Calculated properties

Calculations on Mo11Ta5 in #6 with DFT-r2SCAN yield a modulus of elasticity in shear of 109 GPa and an elastic modulus of 285 GPa. Calculations on TaNb2Ru3 in Pmma with DFT-r2SCAN yield a modulus of elasticity in shear of 91 GPa and an elastic modulus of 243 GPa. With DFT-r2SCAN, we obtain for Zr4NbTe4 in I4/m a modulus of elasticity in shear of 25 GPa and an elastic modulus of 67 GPa. Calculations on CaFeNaO6Re in #4 with DFT-r2SCAN yield a modulus of elasticity in shear of 79 GPa and an elastic modulus of 201 GPa. With r²SCAN+D4, we obtain for AgBi4ITe6 in #156 (NSP calculation) a modulus of elasticity in shear of 11.2 GPa and an elastic modulus of 29.3 GPa. Calculations on Ca8Fe8La8Mn7NbO48 in #1 with r²SCAN+U yield a modulus of elasticity in shear of 80 GPa and an elastic modulus of 210 GPa. With DFT-r2SCAN, we obtain for MnV in #221 a modulus of elasticity in shear of 83 GPa and an elastic modulus of 189 GPa. Calculations on Mg3Cu2Si2 in Pbcm with DFT-r2SCAN yield a modulus of elasticity in shear of 30 GPa and an elastic modulus of 80 GPa. Calculations on CuAuGa2O4 in P-6m2 with DFT-r2SCAN yield a modulus of elasticity in shear of 63 GPa and an elastic modulus of 169 GPa. With DFT-r2SCAN, we obtain for HgIn2O4 in #227 a modulus of elasticity in shear of 41 GPa and an elastic modulus of 112 GPa. Calculations on CuGdIr in #74 with DFT-r2SCAN yield a modulus of elasticity in shear of 52 GPa and an elastic modulus of 139 GPa. Calculations on IrTe2 in #12 with DFT-r2SCAN yield a modulus of elasticity in shear of 53 GPa and an elastic modulus of 134 GPa. Calculations on CuSn12Si16P3 in P1 with DFT-r2SCAN yield a modulus of elasticity in shear of 43 GPa and an elastic modulus of 106 GPa. With DFT-r2SCAN, we obtain for IrLa6O12 in #148 a modulus of elasticity in shear of 52 GPa and an elastic modulus of 138 GPa. With DFT-r2SCAN, we obtain for Cd2MgNi2Tb2 in #65 a modulus of elasticity in shear of 28 GPa and an elastic modulus of 72 GPa. Calculations on Fe4Ge7Hf4 in #139 with DFT-r2SCAN yield a modulus of elasticity in shear of 90 GPa and an elastic modulus of 222 GPa. Calculations on AsPtY in #194 with r²SCAN+rVV10 yield a modulus of elasticity in shear of 52 GPa and an elastic modulus of 136 GPa. Calculations on Ge5Pt2 in #15 with DFT-r2SCAN yield a modulus of elasticity in shear of 55 GPa and an elastic modulus of 143 GPa. Calculations on LiNi3O4 in #12 with r²SCAN+U+rVV10 yield a modulus of elasticity in shear of 99 GPa and an elastic modulus of 251 GPa. Calculations on AcAu2Na in #225 with DFT-r2SCAN yield a modulus of elasticity in shear of 4 GPa and an elastic modulus of 13 GPa. Calculations on CuV(PO4)2 in P-1 with r²SCAN+U+rVV10 yield a modulus of elasticity in shear of 56 GPa and an elastic modulus of 139 GPa. With DFT-r2SCAN, we obtain for MoNb4Sb4 in #87 a modulus of elasticity in shear of 58 GPa and an elastic modulus of 145 GPa. Calculations on AlO4Sr2 in #139 with DFT-r2SCAN yield a modulus of elasticity in shear of 64 GPa and an elastic modulus of 164 GPa. With DFT-r2SCAN, we obtain for B3CuIr4 in #47 a modulus of elasticity in shear of 107 GPa and an elastic modulus of 286 GPa. Calculations on B11CrO54S12 in #1 with r²SCAN+rVV10 yield a modulus of elasticity in shear of 37 GPa and an elastic modulus of 85 GPa. Calculations on N6Sc5Ti in #12 with DFT-r2SCAN yield a modulus of elasticity in shear of 178 GPa and an elastic modulus of 423 GPa. Calculations on GaSc5Te4 in #63 with r²SCAN+rVV10 yield a modulus of elasticity in shear of 37 GPa and an elastic modulus of 93 GPa. Calculations on Mg2InSbN4 in Pc with DFT-r2SCAN yield a modulus of elasticity in shear of 64 GPa and an elastic modulus of 164 GPa. With DFT-r2SCAN, we obtain for CoPt8 in #139 a modulus of elasticity in shear of 87 GPa and an elastic modulus of 235 GPa. Calculations on F4LaRb in #62 with DFT-r2SCAN yield a modulus of elasticity in shear of 26 GPa and an elastic modulus of 67 GPa. With DFT-r2SCAN, we obtain for Zn2Ti3O8 in P63mc a modulus of elasticity in shear of 56 GPa and an elastic modulus of 151 GPa. Calculations on Cu3TiZn in #63 with DFT-r2SCAN yield a modulus of elasticity in shear of 49 GPa and an elastic modulus of 133 GPa.